Calculated properties

AgCu8Se6 in R-3 was studied in DFT-r2SCAN, where its average Bader volume of Ag equals 18.4 Å3, its average Bader volume of Cu equals 12.8 Å3 and its average Bader volume of Se equals 26.2 Å3.
Within DFT-r2SCAN, SrCaRhP in Amm2 is found to have a 400–700 nm absorption cross section per volume of a sphere in water in the small-particle limit of 18 μm²/μm³ and a 700–1350 nm absorption cross section per volume of a sphere in water in the small-particle limit of 2.9 μm²/μm³.